First-principles data

ZrHf<sub>2</sub>S<sub>4</sub>Se<sub>2</sub> (C2, No. 5), 2D sheet, 1L by HSE06+D3 -> calculated minimum direct band gap 2.426 eV, direction-averaged hole mass m<sub>h</sub> (harmonic mean) 0.245 mₑ